DFT results

the homogeneous gas-phase protolytic reaction between HfCl<sub>3</sub>F and HF producing HfCl<sub>2</sub>F<sub>2</sub> and HCl was studied in ωB97X-D3(BJ), where its length of the newly formed Hf–F bond in the first product equals 1.89 Å, its MBO of the newly formed Hf–F bond in product 1 equals 1.03, its Hirshfeld charge of Hf in the first product equals 0.86 e, its r_H–Cl (new bond in product 2) equals 1.28 Å and its MBO(H–Cl) for the new bond in the second product equals 0.99.